Calculated properties

| Crystal | Space group | Case | measured | Method | Remark | Result |
|---|---|---|---|---|---|---|
| distrontium divanadate | P-1, No. 2 | neutral O monovacancy (site 1 of 7), 44-atom cell, from the pure elements | - | r²SCAN+D3(BJ) | doubtful: it includes the strain energy of another functional's geometry | formation energy E$_{f}$ 4.44 eV |
| 1T-vanadium(IV) sulfide | - | - | - | rVV10 | - | average volume per atom 17.7 Å3/atom |
| Fe$_{8}$Si$_{7}$Ge | R3, No. 146 | - | - | PBEsol | - | E$_{f}$ -0.58 eV atom⁻¹ |
| mercury tetraborate | Pmn2$_{1}$, No. 31 | Al atom occupying a B lattice site (site 2 of 2), 1 in 16 | - | r²SCAN+SOC | doubtful: the cell isn't fully relaxed | substitutional energy -0.72 eV |
| AlGaInP$_{3}$ | Cc, No. 9 | neutral Al monovacancy, 36-atom cell, from the pure elements | - | HSE06 | doubtful: it includes the strain energy of another functional's geometry | formation energy E$_{f}$ 5.56 eV |
| Co$_{2}$BaN$_{2}$ | I4/mcm, No. 140 | - | - | HISS+SOC | - | calculated band gap E$_{g}$ 0.00 eV |
| Bi$_{2}$HgCaBa | Cmc2$_{1}$, No. 36 | (110)-oriented surface, 9.4 Å film | - | HISS+SOC | - | electron affinity χ 3.26 eV |
| Sn$_{6}$Co$_{4}$Y | I-42m, No. 121 | (001)-oriented surface, 9.3 Å film | - | PBEsol | - | N(E) within ~0.2 eV of E$_{F}$ 0.678 states/eV per atom |
| Al$_{4}$GaSc$_{3}$N$_{8}$ | Cm, No. 8 | neutral interstitial Sc, 32-atom cell | - | r2SCAN | - | max. displacement of host atoms 2.154 Å |
| AgCuPS4 | I-4 | neutral Ag vacancy, 35-atom cell | - | r2SCAN | - | N(E) within ~0.4 eV of E$_{F}$ 0.592 states/eV per atom |
| LuInI6 | C2 | sheet, 1 layer | - | PBEsol+D3 | - | electron affinity χ 4.59 eV |
| AuTeH | P-1 | neutral Te vacancy, 36-atom cell | - | rVV10 | - | N(E) within ~0.4 eV of E$_{F}$ 0.151 states/eV per atom |
| Ag$_{5}$In$_{3}$ | Amm2, No. 38 | - | - | LDA | - | average volume per atom 17.9 Å3/atom |
| zirconium(II) iodide | - | neutral I monovacancy (site 1 of 2) in a sheet, 36-atom cell | - | PBEsol | - | thickness between the outermost atoms 4.417 Å; average outward relaxation of the first-neighbor shell around the defect 0.027 Å; max. displacement of host atoms 0.128 Å |
| Ag$_{8}$Y | I4/mmm, No. 139 | (110)-oriented surface, 6.2 Å film | - | r²SCAN+D3(BJ) | - | work function 4.23 eV |
| cubic double perovskite strontium aluminum tantalate | - | Ga atom occupying an Al lattice site, 1 in 4 | - | HSE06 | - | calculated largest energy gap near the Fermi level 5.295 eV; calculated HOMO-LUMO gap 5.295 eV |
| MoYN$_{3}$ | Cmcm, No. 63 | - | - | r2SCAN | - | lattice parameter along the a axis 3.435 Å; lattice constant b 13.10 Å; c 6.018 Å |
| InNi$_{2}$Pu$_{2}$ | P4/mbm, No. 127 | - | - | PBEsol | not the ground state | net magnetic moment μ 2.05 μ_B/atom |
| Cd$_{2}$SeTe | I-42d, No. 122 | - | - | mBJ | - | conduction-band effective mass 0.15 m₀ |
| Ti2Ta5 | I4/mmm | (100) surface, 6.5 Å film | - | r2SCAN | - | average distance from each atom to its closest neighbor 2.771 Å; shortest interatomic distance d$_{min}$ 2.735 Å |
| delafossite silver indium oxide | R-3m, No. 166 | - | band gap = 1.92 eV (α, delafossite) | HISS | - | calculated largest energy gap near the Fermi level 2.514 eV; calculated HOMO-LUMO gap 2.514 eV |
| Zr$_{2}$N$_{2}$S | P-3m1, No. 164 | (11-20)-oriented surface, 5.4 Å film | - | HSE03 | - | electron affinity χ 2.94 eV |
| CaRu2Ga3 | Cmcm | - | - | PBEsol+DMFT | - | largest screened d-shell local moment in the paramagnetic phase 0.093 Bohr magnetons; max. instantaneous d moment 1.440 Bohr magnetons; quasiparticle mass enhancement 1/Z 1.124 |
| Ga$_{4}$InAu$_{3}$Ca$_{2}$ | P-4m2, No. 115 | neutral interstitial Ca, 30-atom cell, from the pure elements | - | r²SCAN+D3(BJ)-ATM | - | formation energy E$_{f}$ 1.35 eV |